Task: estimate the PBEsol on r2SCAN+rVV10 geometries result for an unsupported 8-cation-layer (011) slab cleaved from ferroelectric o-HfO$_{2}$ (Pca21) (polar direction [001], 1×2 periodicity, adsorbed F⁻ (positive face) and F substituting for lattice O (negative face), each at 1 per 74 Å² cell) (remark: not checked against measurements).
Answer: energy of the parent bulk crystal relative to the bulk monoclinic (P21/c) phase 60.0 meV per cation and vacuum level offset ΔE$_{vac}$ (positive polar face minus negative polar face) -0.36 eV

Q: What does r2SCAN on r2SCAN+rVV10 geometries give for a free-standing (101) film of 8 cation layers cut from polar orthorhombic (Pca21) Hf0.5Zr0.5O2 (polar axis c, Hf and Zr in alternate planes, 1×2 cell, with 1 × (F⁻ added on the positive face and O replaced by F on the negative face) per 74 Å² cell) (remark: not checked against measurements)?
A: The energy of the parent bulk crystal relative to the bulk monoclinic (P21/c) phase is 54.6 meV per cation and the vacuum level offset ΔE$_{vac}$ (positive polar face minus negative polar face) is -0.55 eV.

Q: What does PBEsol on r2SCAN+rVV10 geometries give for a free-standing (101) film of 8 cation layers cut from polar orthorhombic (Pca21) ZrO2 (polar axis c, with 2 H2O taken up on each face per 37 Å² cell) (remark: not checked against measurements)?
A: The energy of the parent bulk crystal relative to the bulk monoclinic (P21/c) phase is 52.3 meV per cation.